PBEsol gives TaNbW2O8 (Cmm2) (remark: without LO-TO splitting) an ω_max(Γ) of 769 cm^-1.

r2SCAN gives the neutral zirconium vacancy (site 2 of 3) in Zr6CN5 (P-3m1, #164) (periodic cell with 36 atoms) an average outward relaxation of the first-neighbor shell around the defect of 0.126 Å and a maximum host-atom displacement of 0.138 Å.

HSE06 predicts that In3GaScAlN6 (Cm, #8) has a calculated bandgap energy of 2.08 eV.

PBEsol gives carbon-site chlorine (site 2 of 2) in Nb6AlSiC4 (P-6m2, #187) (substituted fraction x = 1/16) a cell parameter a of 3.137 Å, a length of lattice vector c of 18.63 Å, an average distance from the impurity site to the 6 nearest atoms of 2.450 Å and a ΔV/V (per-atom volumes) of 2.020 %.

LDA predicts that YSc2N3 (I4/mmm, #139) has a density of states N(E) averaged over approximately EF ± 0.4 eV of 0.046 states/eV per atom.

PBE predicts that a neutral Tc vacancy in ReTcO6 (P4/mmm) (32-atom cell, from the pure elements) has a ΔEf of 9.63 eV.

As measured, Cu2GeSe3 (Imm2) has a = 5.55 Å (on the paper's own axes) and a density of 5.57 g/cm³. r2SCAN predicts that orthorhombic Cu2GeSe3 (Imm2) has a cell parameter a of 3.986 Å, a b-axis lattice constant of 11.73 Å, a length of lattice vector c of 5.540 Å, a D_calc of 5.600 g/cc, a mean nearest-neighbor separation of 2.386 Å and a shortest interatomic distance of 2.375 Å.

LDA gives oxygen-site fluorine in layered LiNbO2 (substituted fraction x = 1/16) a calculated occupied-unoccupied gap of 0.000 eV.

r2SCAN gives the (010) AlGaAs2 surface (Cm, #8) (17.9 Å slab) an electron affinity χ of 3.79 eV.

In the lab, Ga0.5In0.5Sb (alloy, F-43m) shows a band gap of 0.34 eV. r2SCAN+D3(BJ) gives InGaSb2 (P3m1, #156) a calculated bandgap energy of 0.00 eV.

PBE0@PBE gives the (0001) α-quartz GeO2 surface (9.6 Å slab) a VBM depth below vacuum of 10.05 eV.

r2SCAN gives Cd substituting for In in In2Ga5P7 (Imm2) (1 in 4) a calculated largest spacing between adjacent energy levels near the Fermi level of 1.330 eV and a calculated occupied-unoccupied gap of 0.000 eV.

revPBE+D3(BJ) predicts that gallium-site silicon (site 1 of 2) in In3Ga2AlP6 (P3m1, #156) (substituted fraction x = 1/6) (remark: doubtful: the moment doesn't fit the electron count, so bands are partly filled on this k-mesh) has a total spin moment ms of the cell of 0.555 μB and a highest spin magnetic moment among all atomic sites of 0.117 μB.

rev-vdW-DF2 gives the (100) WMo3 surface (C2/m, #12) (13.3 Å slab) (remark: doubtful) a density of states N(E) averaged over approximately EF ± 0.2 eV of 0.743 states/eV per atom.

PBE gives the (100) RuNi3 surface (Pmmn, #59) (6.2 Å slab) (remark: doubtful: it includes the strain energy of another functional's geometry) a specific surface energy of 2.26 J m-2.

r2SCAN predicts that the (10-10) CaLiAs surface (P-62m, #189) (12.4 Å slab) has an electron affinity χ of 1.88 eV.

WC predicts that the (110) surface of Ba2ZnMoO6 (Fm-3m) (11.6 Å film) (remark: doubtful: it includes the strain energy of another functional's geometry) has a specific surface energy of 0.95 J m-2.

LDA (VWN) gives a sheet of BiSbSe3 (R3m) (1 layer) a calculated bandgap energy of 0.62 eV.

PBE+D3(BJ) gives NbMo2SnS8 (P-6m2, #187) a density of states N(E) averaged over approximately EF ± 0.4 eV of 0.235 states/eV per atom.

PBE+D3(BJ) gives a sheet of Sn3ZnO4 (Pmm2) (2 layers) a me* of 0.80 mₑ.

vdW-DF predicts that the (11-20) surface of WC-type NbN (P-6m2) (10.4 Å film) (remark: doubtful: it includes the strain energy of another functional's geometry) has a specific surface energy of 2.92 J m-2.

PBEsol predicts that the (001) η-AuSn4 surface (Ccce, #68) (9.8 Å slab) has a density of states N(E) averaged over approximately EF ± 0.2 eV of 0.448 states/eV per atom.

PBEsol gives a neutral Sc vacancy (site 3 of 4) in Sc5Al3N8 (Cmm2) (32-atom cell) a highest spin magnetic moment among all atomic sites of 0.117 μB.

LDA gives the (110) rock-salt ScS surface (Fm-3m, #225) (9.1 Å slab) (remark: doubtful: it includes the strain energy of another functional's geometry) a specific surface energy of 1.29 J m-2.

r2SCAN gives the (001) surface of wolframite InTaO4 (P2/c) (5.2 Å film) a calculated min. direct gap of 3.340 eV.

HSE06 predicts that a sheet of Sn2ZrPtS4Se4 has an electron affinity χ of 5.25 eV.

r2SCAN+SOC predicts that magnesium-site lead in B2 MgSc (Pm-3m, #221) (substituted fraction x = 1/16) (remark: doubtful: it includes the strain energy of another functional's geometry) has a substitution energy E_sub of -1.32 eV.

As measured, Cu2O (Pn-3m) has a = 4.26 Å (cubic) and a density of 6 g/cm³ (cubic). PBE gives Cu2O (Pn-3m) a cell parameter a of 4.309 Å, a D_calc of 5.941 g/cc, a mean nearest-neighbor separation of 1.866 Å and a shortest interatomic distance of 1.866 Å.

PBEsol gives a (001)-cut slab of Ru2Al3 (~7 Å thick, outermost Al replaced by Co) a mean nearest-neighbor separation of 2.507 Å, a geometric thickness (center to center of the outermost atoms) of 5.279 Å and a dNN between a substituted site and the rest of the film of 2.481 Å.

PBE gives pyrite-type PtSb2 (Pa-3, #205) a density of states N(E) averaged over approximately EF ± 0.4 eV of 0.199 states/eV per atom.

MEAM (force field) gives Fe5Co2 (C2/m, #12) a compression modulus of 192 GPa.

PBE predicts that the (11-20) NiAs-type ZrTe surface (P6_3/mmc, #194) (7.5 Å slab) has a mean nearest-neighbor separation of 2.833 Å, a separation of the film's two opposite outermost atomic planes of 6.195 Å and a shortest interatomic distance of 2.757 Å.